DFT results

compound	symmetry	theory	result
orthorhombic Ti3GeN	Cmcm	r2SCAN meta-GGA	ρ(300 K) for 8 nm × 8 nm wire (r2SCAN, SOC-corrected where applicable) 22.9 μΩ-cm; Drude relaxation time at room temperature (r2SCAN, with any spin-orbit correction) 15.1 fs; phonon-limited resistivity at 77 K from the Ziman formula (r2SCAN, including any spin-orbit correction) 2.59 μΩ-cm; unscreened free-carrier plasma energy (r2SCAN meta-GGA, any SOC correction included) 3.26 eV; temperature coefficient of the phonon-limited resistivity at room temperature (r2SCAN, with any spin-orbit correction) 0.415 % per K; maximum-to-minimum directional resistivity ratio 4.24
cubic TiMo	Pm-3m	r2SCAN+rVV10	net magnetization 0.00 μB per atom
orthorhombic Ca3Hg	Pnma	G0W0 from r2SCAN	inelastic lifetime τ of 2 eV electrons in the G0W0 approximation 3.4 fs; electron IMFP at 2 eV (G0W0) 0.5 nm; electron IMFP at 5 eV (G0W0) 0.1 nm; G0W0 hole lifetime at 2 eV 1.7 fs; hole λ_inel (2 eV, G₀W₀) 0.5 nm
tetragonal Zr2N(3 1 0)	P4_2/mnm	r2SCAN meta-GGA	E_surf 2.19 J m⁻²